KPtGa₂ (No. 166)
functional: DFT-r2SCAN
volumetric mass density: 6.35 g/cm3
energy above the convex hull of competing phases: -10 meV per atom
E_coh: 3.56 eV per atom
total density of states (TDOS) at EF: 0.25 per eV per atom

ZrIrGa (No. 62)
functional: DFT-PBE
volumetric mass density: 11.15 g/cm3
E_coh: 6.20 eV per atom
total density of states (TDOS) at EF: 0.53 per eV per atom

Sr₂MnFeO₆ (No. 225)
functional: DFT-r2SCAN
volumetric mass density: 5.68 g/cm3
energy above the convex hull of competing phases: 34 meV per atom
E_coh: 5.27 eV per atom
total density of states (TDOS) at EF: 0.10 per eV per atom

rhombohedral ferric fluoride (No. 167)
functional: r2SCAN+U
volumetric mass density: 3.66 g/cm3
energy above the convex hull of competing phases: -275 meV per atom
experiment: density 3.52 g/cm³ (293 K)

TlTh₂Te₆ (No. 38)
functional: r2SCAN+rVV10
volumetric mass density: 7.52 g/cm3
energy above the convex hull of competing phases: -21 meV per atom
E_coh: 4.43 eV per atom
total density of states (TDOS) at EF: 0.09 per eV per atom

LiMgMn₂Te₄ (No. 82)
functional: DFT-PBE
volumetric mass density: 4.27 g/cm3
energy above the convex hull of competing phases: 97 meV per atom
E_coh: 2.99 eV per atom
total density of states (TDOS) at EF: 0.45 per eV per atom

orthorhombic gadolinium manganite
functional: DFT-PBE
volumetric mass density: 7.31 g/cm3
E_coh: 5.99 eV per atom

U₂Mn₃Si (No. 194), ISPIN = 1
functional: DFT-r2SCAN
volumetric mass density: 12.98 g/cm3
E_coh: 4.24 eV per atom
total density of states (TDOS) at EF: 1.602 per eV per atom

Fr₃InCl₆ (No. 167)
functional: r2SCAN+rVV10
volumetric mass density: 4.26 g/cm3
energy above the convex hull of competing phases: 19 meV per atom

zirconium monohydride (No. 200), ISPIN = 1
functional: DFT-r2SCAN
volumetric mass density: 6.14 g/cm3
E_coh: 4.43 eV per atom
total density of states (TDOS) at EF: 0.21 per eV per atom

Ba₂NdAlO₅ (No. 4)
functional: DFT-HSE06
volumetric mass density: 5.74 g/cm3
energy above the convex hull of competing phases: 13 meV per atom

CaFe₄S₂ (No. 136)
functional: DFT-r2SCAN
volumetric mass density: 5.51 g/cm3
energy above the convex hull of competing phases: 394 meV per atom
E_coh: 4.27 eV per atom
total density of states (TDOS) at EF: 0.46 per eV per atom